Simulation summary

| compound | case | functional | remark | result |
|---|---|---|---|---|
| amorphous SiO2 with 4.1 OH per nm² | reaction O-H* + O-SnCl3* → (O)2SnCl2* + HCl (later ligand exchange; following O-H* + SnCl4 → O-SnCl3* + HCl; the grafted Sn is bonded to one O and one OH of the surface), 1.45 nm² cell | transition-state theory on HSE06-D3(BJ)//r2SCAN+rVV10 | r2SCAN+rVV10 missed its lab check on barriers; one patch of a glass that a learned potential made | log10 of the rate constant in s⁻¹ at 100 °C 1.3; log10 of the rate constant in s⁻¹ at 200 °C 3.6; log10 of the rate constant in s⁻¹ at 300 °C 5.1; log10 of the rate constant in s⁻¹ at 400 °C 6.1 |
| hydroxylated beta-Ga2O3 (010) surface with 5.8 terminal and 5.8 bridging OH groups per square nanometre | reaction O-H* + Ga(tBu)3 → O-Ga(tBu)2* + isobutane (first ligand exchange), A = 1.37 nm² per surface cell | transition-state theory on rev-vdW-DF2//r2SCAN+rVV10 | r2SCAN+rVV10 missed its lab check on barriers; a lower path may exist | log10 of the rate coefficient in s⁻¹ for crossing the barrier out of the adsorbed state at 100 °C 2.0; log10 of the rate coefficient in s⁻¹ for crossing the barrier out of the adsorbed state at 200 °C 4.3; log10 of the rate coefficient in s⁻¹ for crossing the barrier out of the adsorbed state at 300 °C 5.8; log10 of the rate coefficient in s⁻¹ for crossing the barrier out of the adsorbed state at 400 °C 6.9 |
| Si(110), with one H on each top Si atom | etch step (*Si)(*SiH)2SiI + I(g) → (*SiH)2SiI2 + *Si• (I• breaking the Si-Si back bond), 1.25 nm² cell | transition-state theory on rev-vdW-DF2//r2SCAN+rVV10 | r2SCAN+rVV10 missed its lab check on barriers; semilocal DFT tends to lower or remove radicals' barriers | log10 of the unimolecular rate constant in s⁻¹ at 25 °C, adsorbed state to transition state 2.2; log10 of the unimolecular rate constant in s⁻¹ at 250 °C, adsorbed state to transition state 6.8; log10 of the unimolecular rate constant in s⁻¹ at 600 °C, adsorbed state to transition state 9.3 |
| wurtzite-structured ZnO(10-10) with no adsorbates | reaction GaMe3 → GaMe2* + Me* (dissociative adsorption), A = 1.34 nm² per surface cell | transition-state theory on rev-vdW-DF2//r2SCAN+rVV10 | r2SCAN+rVV10 missed its lab check on barriers; a lower path may exist | log10 of the rate coefficient in s⁻¹ for crossing the barrier out of the adsorbed state at 100 °C 6.3; log10 of the rate coefficient in s⁻¹ for crossing the barrier out of the adsorbed state at 200 °C 7.6; log10 of the rate coefficient in s⁻¹ for crossing the barrier out of the adsorbed state at 300 °C 8.4; log10 of the rate coefficient in s⁻¹ for crossing the barrier out of the adsorbed state at 400 °C 9.0 |